Simulation summary

HSE06-D3(BJ)//r²SCAN+rVV10 run on (101) face of α-cristobalite (SiO2) bearing 4.9 single silanols (≡Si–OH) per square nanometre, reaction O-H* + [Cu(iPr-amd)]2 → O-Cu2(iPr-amd)* + HiPr-amd (first ligand exchange; iPr-amd = N,N'-diisopropylacetamidinato), 1.63 nm² cell finished: calculated thin-slab band gap with surface states for the starting surface = 7.75 eV, highest occupied orbital energy E_HOMO of the unreacted slab (vacuum level at zero) = -9.20 eV, lowest unoccupied eigenvalue of the slab prior to the step (E_vac = 0) = -1.45 eV, calculated thin-slab band gap with surface states for the activated complex = 3.70 eV, calculated band gap of the thin slab after the reaction step (surface states included, any gas-phase product removed) = 4.44 eV, vacuum-referenced highest occupied level of the reacted slab once any volatile product has desorbed = -5.19 eV